Computed values

r2SCAN run on amorphous In-Ga-O with In:Ga = 1:5, Ga atom (bonded to 4 O; to 5 O without the defect; 3.80 Å from the defect) at an O vacancy holding one H (charge +1; as H on metal; the missing O was bonded to 1 In and 2 Ga; nearest metals Ga at 1.7 Å, In at 2.2 Å, Ga at 2.8 Å, Ga at 3.0 Å and Ga at 3.3 Å) (remark: not checked against measurements; a learned potential made the glass; includes a lasting rearrangement of the glass; without the cell's charged background, about 0.2 eV higher per unit of positive charge; with the core hole its sign may differ) finished: initial-state Ga 1s binding-energy shift (relative to its element's mean in the defect-free film) = 0.34 eV, initial-state Ga 1s binding-energy shift (relative to the same atom without the defect) = 0.13 eV
rev-vdW-DF2 run on the reaction CCHCHCHCHCC* → CHCHCHC* + CHCC* on Al/Cu-terminated θ-CuAl2(101) (remark: not checked against measurements; the surface itself rearranges) finished: reaction energy (each species adsorbed separately) = 0.27 eV
r2SCAN run on GaP (F-43m), gallium vacancy in the gallium core of the Lomer dislocation, Burgers vector 1/2⟨110⟩, line along ⟨110⟩, glide plane (001), core structure: 5/7 ring, one defect per 15.4 Å of line (remark: the crystal between the cell's cores is strongly sheared; a neighbour fills the vacancy at the core or in the bulk) finished: distance of its best site from the core's centre (charge +1) = 3.5 Å
r2SCAN run on Zn at the Σ7 (0001) twist grain boundary in hcp Ru, optimal segregation site, A = 1.33 nm² per solute atom finished: shortest Zn-Ru distance from the solute = 2.58 Å, Bader charge of the Zn solute = 0.30 e, Voronoi volume of the Zn solute = 14.4 Å³
r2SCAN run on amorphous In-Zn-O with In:Zn = 2:1, O atom (bonded to 4 In; 3.45 Å from the defect) at an O vacancy with one H 3.1 Å away (charge -1; as H on metal; the missing O was bonded to 3 In; the metals nearest to the vacant site are In at 1.5 Å, In at 2.1 Å, In at 2.4 Å, Zn at 2.4 Å and In at 3.6 Å) (remark: not checked against measurements; a learned potential made the glass; it may ionize in a larger cell; metals trap two of the electrons, and in HSE06 such forms are almost never as stable as charge +1; includes a lasting rearrangement of the glass; without the cell's charged background, about 0.2 eV higher per unit of positive charge; with the core hole its sign may differ) finished: initial-state O 1s binding-energy shift (relative to its element's mean in the defect-free film) = 0.24 eV, initial-state O 1s binding-energy shift (relative to the same atom without the defect) = 0.18 eV
PBEsol run on β-Si3N4(0001) surface terminated with 6.0 NH2 and 6.0 NH per nm², band of the symmetric Si-O stretch of O bonded to C and Si (mixed with the motion of the slab's own bonds; the lower in wavenumber of 2 such; one mode per cell) at the reacting site after the step N-H* + Si(nPr)(OMe)3 → N-Si(nPr)(OMe)2* + MeOH, 1.5 nm² surface cell (remark: such values missed their lab check in r2SCAN+rVV10; the product may have lower forms; less sure, as it couples to atoms that were held) finished: harmonic wavenumber = 645 cm-1
r²SCAN on HSE06 geometries run on zinc-blende GaAs (F-43m), N on As's site next to interstitial H, charge 0, spin 1/2, about C3v symmetry, nucleus: H with 1 N at 1.04 Å, part of the defect, 2.19 Å from the atom with the most spin finished: isotropic ¹H hyperfine coupling a = -28.6 MHz, axial ¹H hyperfine coupling b (A∥ = a + 2b) = 23.2 MHz, net spin on the atom (in its Voronoi cell) = 0.187 electrons
ωB97X-D3(BJ) run on the gas-phase protolysis Rh(CH2CHCH2)(CO)2 + CH3CH2OH → Rh(CH3CH2O)(CO)2 + CH3CHCH2 finished: activation entropy at 298 K and 1 bar (from separated reactants, singlet path) = -175.2 J/(mol K), zero-point contribution to the activation enthalpy (from separated reactants, singlet path) = -7.1 kJ/mol